diamond cubic Si (Fd-3m), Se_Si–Sb_Si, charge 0, spin 1/2, about C3v symmetry, nucleus: Sb with 3 Si at 2.54 to 2.55 Å, part of the defect, 3.94 Å from the atom with the most spin | HSE (remark: probably depends on the cell's size; rough, as it's sensitive to the k-mesh; the isotropic part lacks core polarization) | principal ¹²¹Sb hyperfine value (smallest in size) 171 MHz | principal ¹²¹Sb hyperfine value (middle in size) 171 MHz | principal ¹²¹Sb hyperfine value (largest in size) 174 MHz